HfZr2Pd4Ge2Si2 (space group Immm)
functional: PBEsol+DMFT
maximum dynamically screened moment of a d shell in the paramagnetic state: 0.024 μ_B
largest unscreened (instantaneous) d-shell local moment: 0.779 μ_B
quasiparticle mass renormalization: 1.012

Nb (space group Im-3m), +1.6% (110) biaxial strain
functional: TM
reflectance at 589 nm: 55.08 %
real part of the complex refractive index at 589 nm: 3.178
k at 589 nm: 3.293
real part of the complex refractive index at 193 nm: 0.726
k at 193 nm: 2.778
experiment: unstrained Nb (Im-3m): refractive index = 2.83 (at 632.8 nm)